DFT results

| crystal | space group | case | theory | result |
|---|---|---|---|---|
| FeMoO3 | C2/m | - | r2SCAN+U | calculated Kane energy of the transition across the least direct gap 0.05 eV; calculated height of the onset of absorption above the band gap 0.41 eV; birefringence at 589 nm 0.520; refractive index at 589 nm 2.73 |
| In2PTe | P-3m1 | - | r2SCAN+rVV10 | calculated Kane energy of the transition across the least direct gap 2.87 eV |
| LiGaAs4 | P2_1/c | gap: G0W0, wavelength: 589, thickness: 30 | r2SCAN+rVV10 | calculated Kane energy of the transition across the least direct gap 0.02 eV |
| NaScTiO4 | Pnma | - | r²SCAN | calculated Kane energy of the transition across the least direct gap 0.00 eV |
| Ti4O5 | I4/m | - | r2SCAN+U | calculated Kane energy of the transition across the least direct gap 1.23 eV; calculated height of the onset of absorption above the band gap 0.46 eV; birefringence at 589 nm 2.506; refractive index at 589 nm 2.69 |
| Hg5S4O14 | C2 | gap: HSE06, wavelength: 589, thickness: 500 | r²SCAN | calculated Kane energy of the transition across the least direct gap 1.57 eV |
| InGa2N3 | Cc | - | r²SCAN | calculated Kane energy of the transition across the least direct gap 6.28 eV; calculated height of the onset of absorption above the band gap 0.05 eV |
| YInSiO4 | Pnma | - | r²SCAN | calculated Kane energy of the transition across the least direct gap 1.50 eV |